| formula | case | functional | remark | result |
|---|---|---|---|---|
| alpha-cristobalite SiO2 (101) surface carrying 4.9 × 10¹⁴ single silanols/cm² | band of the C-H stretch of CH bonded to two C and Hf (10 modes per cell) at the reacting site after the step O-H* + HfCp2Me2 → O-Hf(C5H5)2Me* + CH4, in-plane cell area of 1.6 nm² | rev-vdW-DF2 | such values missed their lab check in r2SCAN+rVV10; the product may have lower forms | harmonic wavenumber (intensity-weighted mean) 3150 cm-1 |
| A-type La2O3 | complex of Al substituting for La and a H interstitial defect, charge -1, Cs symmetry, local vibrational mode: the 4th highest of 7, mainly a stretch of O-Al | r2SCAN | its lab check passed, but had no case like this | harmonic wavenumber 690 cm-1; harmonic wavenumber (¹⁸O in place of ¹⁶O at an O 1.78 Å from the defect's Al) 678 cm-1 |